{"compound": "SrAg2Pd", "space_group": "Cmcm", "method": "DFT-r2SCAN", "density [g/cm3]": 7.691, "⟨dNN⟩ [Å]": 2.827, "a-axis length [Å]": 4.549, "b-axis length [Å]": 10.33, "lattice constant c [Å]": 7.529, "mean interatomic distance between strontium and its 13 nearest neighbouring atoms [Å]": 3.313}
{"compound": "intermetallic Hf2Zr2MnFe3", "space_group": "P4/mmm", "system": "4 + 4 superlattice", "method": "DFT-PBEsol", "density [g/cm3]": 10.46, "⟨dNN⟩ [Å]": 2.685, "a-axis length [Å]": 3.113, "lattice constant c [Å]": 24.96, "mean interatomic distance between hafnium and its 8 nearest neighbouring atoms [Å]": 2.692, "mean interatomic distance between zirconium and its 8 nearest neighbouring atoms [Å]": 2.704}
{"compound": "magnesium phosphide (MgP2)", "space_group": "I4122", "method": "DFT-HSE06", "density [g/cm3]": 2.232, "⟨dNN⟩ [Å]": 2.331, "a-axis length [Å]": 7.666, "lattice constant c [Å]": 4.368, "mean interatomic distance between phosphorus and its 4 nearest neighbouring atoms [Å]": 2.394}
{"compound": "calcium palladium aluminum silicide (CaPdAlSi)", "space_group": "R3m", "method": "DFT-r2SCAN", "density [g/cm3]": 4.075, "⟨dNN⟩ [Å]": 2.613, "a-axis length [Å]": 4.237, "lattice constant c [Å]": 15.85, "mean interatomic distance between silicon and its 6 nearest neighbouring atoms [Å]": 2.641}
{"compound": "intermetallic Ta2Nb2FePt", "space_group": "Cmmm", "system": "2 + 2 superlattice", "method": "DFT-r2SCAN", "density [g/cm3]": 13.33, "⟨dNN⟩ [Å]": 2.605, "a-axis length [Å]": 8.671, "b-axis length [Å]": 8.917, "lattice constant c [Å]": 10.29, "mean interatomic distance between iron and its 10 nearest neighbouring atoms [Å]": 2.616}
{"compound": "Rb2Pb2AsBi", "space_group": "P3m1", "method": "DFT-HSE06", "density [g/cm3]": 6.103, "⟨dNN⟩ [Å]": 3.158, "a-axis length [Å]": 4.534, "lattice constant c [Å]": 13.29, "mean interatomic distance between lead and its 3 nearest neighbouring atoms [Å]": 2.962}
{"compound": "chromium manganese phosphide (CrMnP2)", "space_group": "Pmn21", "method": "DFT-PBEsol", "density [g/cm3]": 6.101, "⟨dNN⟩ [Å]": 2.265, "a-axis length [Å]": 2.971, "b-axis length [Å]": 5.264, "lattice constant c [Å]": 5.878, "mean interatomic distance between phosphorus and its 8 nearest neighbouring atoms [Å]": 2.375}
{"compound": "MoAsP", "space_group": "Pmc21", "system": "1 + 1 superlattice", "method": "DFT-r2SCAN", "density [g/cm3]": 7.021, "⟨dNN⟩ [Å]": 2.358, "a-axis length [Å]": 3.218, "b-axis length [Å]": 11.50, "lattice constant c [Å]": 5.161, "mean interatomic distance between arsenic and its 4 nearest neighbouring atoms [Å]": 2.510}